crystal & symmetry & functional & ΔE_f [eV per atom] \\
\hline
Y2ZrP3 & I4/mmm & DFT (PBEsol) & -1.59 \\
trigonal Cs2AgRhH6 & P-3m1, no. 164 & DFT (PBEsol) & -0.29 \\